Crystal & Case & Theory & Remark & Initial-state contribution to the O 1s binding energy shift from the average over O atoms in the defect-free film [eV] & O 1s binding energy shift without final-state effects, relative to the same atom in the absence of the defect [eV] \\
\hline
low-density a-InGaZnO4 (ρ = 5.53 g/cm³) & O atom (bonded to 1 In, 1 Ga and 1 Zn; 2.79 Å from the defect) at an O vacancy holding one H (charge -1; as H on metal; the missing O was bonded to 4 In; nearest metals In at 1.9 Å, In at 2.0 Å, In at 2.5 Å, In at 2.7 Å and Ga at 3.6 Å) & r²SCAN & not checked against measurements; a learned potential made the glass; metals trap two of the electrons, and in HSE06 such forms are almost never as stable as charge +1; includes a lasting rearrangement of the glass; without the cell's charged background, about 0.2 eV higher per unit of positive charge; with the core hole its sign may differ & 0.32 & 0.28 \\